With r²SCAN, we obtain for Ti4Co7Ge6 (Im-3m) a ΔEf of -0.42 eV per atom.
Calculations on NaCaAu2Si2 (P-6m2) (no spin) with r²SCAN yield a ΔEf of -0.50 eV per atom.
Calculations on CuAl2-type FeZr2 with r²SCAN yield a ΔEf of 0.01 eV per atom.
Calculations on cubic cesium magnesium mercury fluoride (Cs2MgHgF6) (Fm-3m) with PBE0 yield a ΔEf of -2.71 eV per atom.
Calculations on monoclinic SiB4N5 (Cm) (without spin polarization) with PBE yield a ΔEf of -1.10 eV per atom.
Calculations on hexagonal Zr-Rh-Ga compound ZrRhGa (P-62m) with r²SCAN yield a ΔEf of -0.90 eV per atom.
With HSE06, we obtain for cubic manganese palladium fluoride (MnPdF6) (Fm-3m) a ΔEf of -2.04 eV per atom.
Calculations on B33 TiNi (Cmcm) with r²SCAN yield a ΔEf of -0.40 eV per atom. As measured, TiNi (phase not stated) has a formation enthalpy of -66.53 kJ/mol (298 K).
With r²SCAN, we obtain for hexagonal scandium nickel boride (ScNi4B) (P6/mmm) a ΔEf of -0.45 eV per atom.
Calculations on triclinic silver lead fluoride (AgPbF6) (P-1) with PBE yield a ΔEf of -1.59 eV per atom.
With r²SCAN, we obtain for tetragonal tungsten manganese boride (W2Mn7B6) (P-42_1m) a ΔEf of -0.34 eV per atom.
Calculations on orthorhombic HgPtC2N2 (Amm2) with r2SCAN+rVV10 yield a ΔEf of 0.29 eV per atom.
Calculations on trigonal BaRa2TeS2 (P-3m1) with r2SCAN+rVV10 yield a ΔEf of -2.21 eV per atom.
Calculations on La3AcN2Te3 (Cm) with r2SCANh yield a ΔEf of -1.89 eV per atom.
Calculations on monoclinic magnesium scandium ruthenium oxide (Mg2ScRuO6) (C2) with r²SCAN yield a ΔEf of -2.51 eV per atom.
With PBE, we obtain for body-centered cubic arsenic a ΔEf of 0.45 eV per atom. When As (yellow) is measured, the formation enthalpy is 15 kJ/mol (298 K).